Computed values

the gas-phase ion-pair formation e⁻ + MeCp → C5H4⁻ (SMILES [C]1C=CC=C1) + CH3⁺ + e⁻, parent molecule: methylcyclopentadienyl radical by PBE0-D3(BJ)//ωB97X-D3(BJ) (remark: not checked against measurements) -> thermochemical threshold energy at 0 K 12.77 eV
the gas-phase reaction Co(MeCp)2 + HF → Co(MeCp)F + MeCpH by ωB97M-V//PBE0-D3(BJ) (remark: not checked against measurements; unsure, as CCSD(T) disagrees; a ground state's spin is unsure; the products need a change of spin; the barrier from the reactants' complex may be much higher) -> activation enthalpy at 298 K (one step, from separated reactants) 78.7 kJ/mol, Gibbs energy of activation at 298 K and 1 bar (one step, from separated reactants) 117 kJ/mol, Gibbs energy of activation at 500 K and 1 bar (one step, from separated reactants) 146 kJ/mol, Gibbs energy of activation at 700 K and 1 bar (one step, from separated reactants) 175 kJ/mol
gas-phase reaction SnMe3(OiPr) → SnMe2(OiPr) + Me by PBE0-D3(BJ) -> bond dissociation enthalpy at 298 K 277.9 kJ/mol, reaction entropy at 298 K and 1 bar 160 J/(mol K)
gaseous SiMe2(SMe), name: (methanethiolato)dimethylsilicon by ωB97M-V//ωB97X-D3(BJ) -> Si 3p share of the orbital emptied by vertical ionization 51 %, S 3p share of the orbital emptied by vertical ionization 18 %, Si 3s share of the orbital emptied by vertical ionization 13 %, H 1s share of the orbital emptied by vertical ionization 7 %, C 2p share of the orbital emptied by vertical ionization 6 %, root-mean-square radius of the orbital emptied by vertical ionization 1.9 Å
Pt2Al3 in #164, off-stoichiometric, +0.2 at.% Al by PBEsol + dilute-defect thermodynamics (remark: the same calculation in r2SCAN missed its lab check on diffusion in compounds; a lower path may exist) -> effective activation energy at 300 °C of diffusion by the Pt vacancy, formation plus migration (along c) 3.51 eV, effective activation energy at 300 °C of diffusion by the Al antisite-vacancy pair, formation plus migration (along c) 3.62 eV, effective activation energy at 300 °C of diffusion by the Pt antisite-vacancy pair, formation plus migration (along c) 7.87 eV, effective activation energy at 300 °C of diffusion by the divacancy, formation plus migration (along c) 4.70 eV, effective activation energy at 300 °C of diffusion by the Pt interstitial, formation plus migration (along c) 5.35 eV
isomerization of the cyclic adsorbate cyclo[CCCH2CH2CCCH2CH]* to ring-opened CCH2CH2CCCH2CHC* on Ru(0001) by optB88-vdW//rev-vdW-DF2 (remark: not checked against measurements) -> reaction energy (each species adsorbed separately) -0.97 eV
[Ru(H2O)6]³⁺(aq) + C2H4N4(aq) ⇌ [Ru(C2H4N4)(H2O)5]³⁺(aq) + H2O, ligand, in any protonation state: 3-amino-1,2,4-triazole by r2SCAN-D4/SMD//B3LYP-D4 with 12 explicit outer waters (remark: the same calculation in ωB97M-V/SMD missed its lab check; the method's mean absolute error on like measurements is 1.9 log units) -> log10 of the binding constant at 25 °C 9.9
gaseous Hf(CF3)(OMe)3 by PBE0-D3(BJ) -> Hf-C distance (centre to ligand) 2.308 Å, Hf-O distance (centre to ligand) 1.898 Å, intrinsic atomic orbital charge on the central Hf 1.50 e, Bader charge on the central Hf 2.58 e
aqueous [Cu(C6H4O2)(OH)(H2O)]⁻, square planar, doublet, ligand bound by 2 phenolic O; ligand, in any protonation state: catecholate by B3LYP-D4/C-PCM with no outer waters -> shortest bond length from Cu to the ligand's phenolic O 1.928 Å, longest bond length from Cu to the ligand's phenolic O 1.951 Å, bond length from Cu to hydroxide 1.901 Å, bond length from Cu to water 2.087 Å
adsorbate-free anatase TiO2(101), ordered monolayer of the phosphonic acid C11H25O3P (R-PO(OH)2 → RPO3H* + H*, R = undecyl, H* on a surface anion) by rev-vdW-DF2 (remark: not checked against measurements; a small difference, which magnifies errors; at one density or more, protons moved, so the layer isn't quite the equation's product) -> reaction energy per added molecule (on going from 3.45 to 5.17 per nm², negative if favourable) -2.2 eV
amorphous 2:1:2 indium-gallium-zinc oxide, O atom (bonded to 2 In and 2 Zn; 2.45 Å from the defect) at an O vacancy holding one H (charge -1; as H on metal; the missing O was bonded to 3 In and 1 Ga; nearest metals Ga at 1.6 Å, In at 2.2 Å, In at 2.4 Å, In at 2.5 Å and Ga at 3.4 Å) by r²SCAN (remark: such values missed their lab check; a learned potential made the glass; the structure isn't a minimum in HSE06; it may ionize in a larger cell; metals trap two of the electrons, and in HSE06 such forms are almost never as stable as charge +1) -> quadrupole coupling C_Q of ¹⁷O 2.21 MHz, field-gradient asymmetry η 0.60
Zr + Xe system (two neutral atoms in free space), lowest electronic state found, head-on collision, vs. center-of-mass energy by scalar-relativistic ωB97M-V (remark: not checked against measurements) -> distance of closest approach (at 1000 eV) 0.709 Å, distance of closest approach (at 3000 eV) 0.504 Å
a parallel bilayer of SnSe2 on ZrSe2 in AbC AbC stacking, sites lettered from the bottom, anions in capitals, strained to a common lattice by rev-vdW-DF2 (remark: not checked against measurements) -> electrostatic potential step (vacuum above minus below) -45.3 mV, interlayer shear mode of rigid layers 16.5 cm-1, interlayer breathing mode of rigid layers 30.7 cm-1
indium on the boron site in freestanding monolayer h-BN by dielectric-dependent range-separated hybrid r2SCAN (remark: such values missed their lab check) -> transition level above valence band (0/-1) 4.23 eV, transition level relative to the vacuum level (0/-1) -3.62 eV
amorphous InGaZnO4, Ga atom (bonded to 4 O; 3.91 Å from the defect) at an O vacancy (charge 0; the missing O was bonded to 3 In and 1 Ga; nearest metals In at 1.7 Å, In at 2.2 Å, Ga at 2.2 Å, In at 2.3 Å and Ga at 3.5 Å) by HSE06 on r2SCAN geometries (remark: such values missed their lab check; a learned potential made the glass; it may ionize in a larger cell) -> quadrupole coupling C_Q of ⁷¹Ga 20.2 MHz
Hf in place of one Al atom 4.9 Å below the Al/Sc-terminated Al3Sc(111) surface by r2SCAN+rVV10 on rescaled rev-vdW-DF2 geometries (remark: the same calculation in rev-vdW-DF2 missed its lab check on pure metals) -> substitution energy (Hf taken from solid Hf, Al returned to solid Al) 1.28 eV
amorphous 3:2:1 indium-gallium-zinc oxide, hydroxyl's O at interstitial H (charge +1) by HSE06 on r2SCAN geometries (remark: such values missed their lab check; a learned potential made the glass; some sites include a lasting rearrangement of the glass) -> size of the quadrupole coupling C_Q of ¹⁷O (mean over 8 sites) 5.85 MHz, size of the quadrupole coupling C_Q of ¹⁷O (lowest of 8 sites) 4.94 MHz, size of the quadrupole coupling C_Q of ¹⁷O (highest of 8 sites) 7.24 MHz, scatter (1σ) of the size of the quadrupole coupling C_Q of ¹⁷O (over 8 sites) 0.78 MHz
polar o-phase (Pca21) ZrO2 (101) film with 7 layers of metal ions and vacuum on both sides, polar axis ∥ c, adsorbate-free by r2SCAN+rVV10 (remark: the same calculation in HSE06 missed its lab check; it may have no barrier to the lower form; only metastable; the k-mesh can miss a band edge) -> ionisation energy (from the bulk band edge, polarization's positive face) 6.07 eV, ionisation energy (from the bulk band edge, polarization's negative face) 7.50 eV
Ta6 cluster adsorbed on clean alpha-Al2O3(0001), lowest-energy 3D or upright configuration by r2SCAN+rVV10 -> shortest Ta-Ta distance within the cluster 2.46 Å, shortest distance to a surface O atom 2.14 Å, net Hirshfeld spin moment on the cluster 2.3 μB, adhesion energy against the free cluster frozen in this shape (positive if bound) 9.11 eV
bare molybdenum(110), reaction MoCl5 → MoCl4* + Cl* at a full inhibitor layer of pinacolborane (bound by HBpin → BC6H12O2* + ½ H2; 2.6 per nm²), in-plane cell area 1.54 nm² by rev-vdW-DF2//r2SCAN+rVV10 (remark: not checked against measurements; an unconfirmed saddle; the adsorbed precursor is ionized, so this holds only at about one per cell) -> activation barrier (from the adsorbed state) 1.74 eV
gadolinium-doped Hf0.5Zr0.5O2 in the polar Pca2_1 phase, Gd on 6.25% of cation sites with compensating V_O on 1.56% of O sites, no applied stress, one SQS realization with cell contents Hf15Zr15Gd2O63 by PBEsol (remark: not checked against measurements) -> Hill bulk modulus 206 GPa, Hill shear modulus 99 GPa
formation of SiH2I* and an adsorbed hydrogen atom from SiH3I* on silicon-terminated C49-type TiSi2(021) (Miller indices for a < c < b) by harmonic transition-state theory on RPBE//rev-vdW-DF2 (remark: it probably has a faster way to split; further bonds break past the saddle; the reactant is unbound in this method, so this means little) -> log10 of the forward rate constant in s⁻¹ (200 °C) 12.0, log10 of the forward rate constant in s⁻¹ (300 °C) 12.1, log10 of the forward rate constant in s⁻¹ (400 °C) 12.1
clean (001)-oriented Si0.5Ge0.5 surface with a 2×1 surface unit cell, reaction PH3(g) → PH2* + H* (dissociative adsorption) at the two atoms of one dimer (bare Si and bare Si), in-plane supercell area 2.46 nm² by transition-state theory on rev-vdW-DF2//r2SCAN+rVV10 (remark: r2SCAN+rVV10 missed its lab check on barriers; one random arrangement of the alloy) -> log10 of the rate of crossing the barrier in s⁻¹ (from the gas at 1 Torr, per free site, 400 °C) 4.5, log10 of the rate of crossing the barrier in s⁻¹ (from the gas at 1 Torr, per free site, 600 °C) 4.0, log10 of the rate of crossing the barrier in s⁻¹ (from the gas at 1 Torr, per free site, 800 °C) 3.8, log10 of the rate of crossing the barrier in s⁻¹ (from the gas at 1 Torr, per free site, 1000 °C) 3.6, log10 of the rate constant of crossing the barrier in s⁻¹ (from the adsorbed state, 400 °C) 6.7, log10 of the rate constant of crossing the barrier in s⁻¹ (from the adsorbed state, 600 °C) 8.1
barium-doped HfO2 in the polar Pca2_1 phase, Ba on 3.12% of cation sites with compensating V_O on 1.56% of O sites, single-domain (001) epitaxial film at -1% in-plane biaxial strain, single Hf31BaO63 SQS, 1 ∥ long axis, 3 ∥ polarization defined relative to the fluorite phase by PBEsol (remark: not checked against measurements) -> piezoelectric constant e33 -1.09 C/m², piezoelectric constant e31 -1.16 C/m², piezoelectric constant e32 -1.53 C/m², piezoelectric constant e15 -0.13 C/m², piezoelectric constant e24 0.66 C/m²
Ir(111) with 1.0 O/nm² on the terrace, etch step *Ir + *O → IrO(g) (the Ir is an adatom, and takes O from the terrace), 1.02 nm² slab cell by rev-vdW-DF2//r2SCAN+rVV10 (remark: not checked against measurements; its electronic state is in doubt; the open-shell product is less sure) -> reaction energy (to the separated products) 4.78 eV
amorphous 1:1:2 indium-gallium-zinc oxide, 14 O atoms (those within 4 Å of the defect) at an O vacancy holding one H (charge -1; as H on metal; the missing O was bonded to 2 In and 2 Zn; nearest metals Zn at 1.6 Å, In at 1.9 Å, Zn at 2.3 Å, In at 2.8 Å and Zn at 3.5 Å) by r²SCAN (remark: not checked against measurements; a learned potential made the glass; metals trap two of the electrons, and in HSE06 such forms are almost never as stable as charge +1; without the cell's charged background, about 0.2 eV higher per unit of positive charge) -> mean initial-state O 1s binding-energy shift (relative to the same atoms without the defect) 0.03 eV
a-In-Ga-O (cation ratio In:Ga = 2:1), O atom (bonded to 2 In and 1 Ga; to 2 In and 2 Ga without the defect; 2.08 Å from the defect) at an O vacancy holding one H (charge -1; as H on metal; the missing O was bonded to 2 In and 1 Ga; nearest metals In at 1.4 Å, In at 1.9 Å, Ga at 2.2 Å, In at 3.4 Å and In at 3.4 Å) by HSE06 on r2SCAN geometries (remark: such values missed their lab check; a learned potential made the glass; metals trap two of the electrons, and in HSE06 such forms are almost never as stable as charge +1) -> quadrupole coupling C_Q of ¹⁷O 4.78 MHz
amorphous Ta2O5 with 4.7 OH per nm², carrying the product of O-H* + MoO2Cl2 → O-MoO2Cl* + HCl, reaction MoO2Cl* + H2 → MoHOCl(OH)*, 1.27 nm² cell by HSE06-D3(BJ)//r2SCAN+rVV10 (remark: not checked against measurements; one patch of a glass that a learned potential made; the precursor's own reaction is doubtful; the reference surface relaxed to a lower form; the slab has a lower form) -> transition-state energy (relative to the separated reactants) 1.46 eV, reaction energy (from the separated reactants to the adsorbed products) 0.15 eV
bcc W(110) with one adsorbed W atom per cell, surface cell area 114 Å² by r2SCAN + Boltzmann transport (remark: this method missed its lab check) -> diffuseness 1 - p of electron scattering (share of drift momentum lost, 0 if specular) 0.363, added resistivity times thickness per surface of a thick film (averaged over current directions) 5.27 μΩ cm nm, added resistivity times thickness per surface of a thick film (current along [001]) 6.65 μΩ cm nm, added resistivity times thickness per surface of a thick film (current along [1-10]) 3.90 μΩ cm nm, diffuse-scattering cross-section per defect 36.6 Å², rise in resistivity times thickness over the clean surface's, scaled to one defect per nm² 5.32 μΩ cm nm
amorphous In-Ga-Zn oxide (In:Ga:Zn = 4:2:3), O atom (bonded to 1 In and 2 Zn; to 1 In and 3 Zn without the defect; 2.92 Å from the defect) at an O vacancy holding one H (charge +1; as H on metal; the missing O was bonded to 3 In and 1 Zn; nearest metals In at 2.1 Å, In at 2.3 Å, Zn at 2.3 Å, In at 2.4 Å and Zn at 3.2 Å) by r²SCAN (remark: such values missed their lab check; a learned potential made the glass) -> quadrupole coupling C_Q of ¹⁷O 4.27 MHz, field-gradient asymmetry η 0.62
Pca2_1 ZrO2:Ge (6.25% of cation sites) with the dopants placed in successive adjacent cation planes perpendicular to the polar phase's c axis, σ = 0, Zr30Ge2O64 supercell by r2SCAN+rVV10 -> mean Born effective charge of Ge 4.32 e, mean Born effective charge of Zr 5.37 e, mean Born effective charge of O -2.65 e
yttrium-doped Hf0.25Zr0.75O2 in the polar Pca2_1 phase, Y on 12.5% of cation sites with compensating V_O on 3.12% of O sites, no applied stress, one SQS realization with cell contents Zr21Hf7Y4O62 by HSE06 (remark: not checked against measurements; a more distorted form of the stress-free polar phase is lower) -> theoretical band gap (counting any defect levels) 5.24 eV